First-principles data

## Bi2S5 (space group No. 4)
r²SCAN+rVV10 results
density: 5.12 g/cm³
energy above competing phases: 25 meV/atom
cohesive energy: 3.22 eV/atom

## Ti5C2S (space group No. 194)
DFT-r2SCAN results
energy of formation: -0.95 eV per atom

## Be2SiO4 (beryllium orthosilicate) (space group No. 62), ISPIN = 1
DFT-r2SCAN results
energy of formation: -2.94 eV per atom
observed: Be2SiO4 (phenakite, R-3): formation enthalpy = -2143.1 kJ/mol (298 K)

## Cd6TeSe5 (space group Pmm2)
r²SCAN+rVV10 results
bulk modulus: 52 GPa

## NiAgRbF6 (space group No. 216)
r²SCAN+U results
net moment: 0.00 μB per atom

## Cr2PdSe4 (space group No. 2)
r²SCAN+rVV10 results
energy of formation: -0.66 eV per atom

## RuGaO4 (space group No. 13)
DFT-r2SCAN results
density: 6.39 g/cm³
energy above competing phases: 20 meV/atom
cohesive energy: 4.87 eV/atom

## AuNiMn2 (space group No. 139), (112)-oriented surface
DFT-r2SCAN results
surface energy: 1.54 J/m²

## Mn2GaPo (space group P4/nmm)
DFT-r2SCAN results
bulk modulus: 25 GPa

## InPd3Si4 (space group No. 12)
DFT-r2SCAN results
density: 6.53 g/cm³
energy above competing phases: 97 meV/atom
cohesive energy: 4.49 eV/atom
states at Fermi level: 0.29 per eV per atom

## Ti3Fe8O18 (space group No. 143)
r²SCAN+U results
density: 4.80 g/cm³
energy above competing phases: 45 meV/atom

## Sn5Cr3Y2 (space group No. 38)
DFT-r2SCAN results
density: 6.77 g/cm³
energy above competing phases: 63 meV/atom
cohesive energy: 3.82 eV/atom
states at Fermi level: 0.30 per eV per atom

## CaMg3Nb5 (space group Cm)
DFT-r2SCAN results
volume: 21.8 Å³ per atom

## NbIn2Zn2N5 (space group No. 166)
DFT-r2SCAN results
net moment: 0.00 μB per atom

## Mo4C (space group No. 129)
DFT-r2SCAN results
energy of formation: 0.01 eV per atom

## Y4CoSi2 (space group Pm)
DFT-r2SCAN results
density: 4.84 g/cm³
energy above competing phases: 37 meV/atom
cohesive energy: 4.95 eV/atom
states at Fermi level: 0.51 per eV per atom